scheelite-type lithium yttrium double molybdate (I-4) was studied in HSE06, where its ΔHf equals -2.42 eV/atom.